DFT results

crystal, space group, method, calculated absorption threshold measured from the band-gap energy [eV], absorption threshold for vertical transitions at α = 10 μm⁻¹ [eV], direct optical absorption coefficient α at λ = 589 nm [per μm], theoretical maximum power conversion efficiency of a 0.5 μm thick solar cell from direct absorption [%]
CaAu(SeO3)2, C2/c, r2SCAN shifted to the HSE06 gap, 0.03, 2.36, 0.00, 3.8
CsZnNpS3, Cmcm, r2SCAN+rVV10 shifted to the HSE06 gap, 0.05, 2.35, 6.0, 26.9
InVCl2F, P4/mmm, r2SCAN+U shifted to the HSE06 gap, 0.68, 3.96, 0.00, 4.0
Hf2Rh2BiSb, Pm, r2SCAN shifted to the HSE06 gap, 0.06, 2.02, 11, 31.5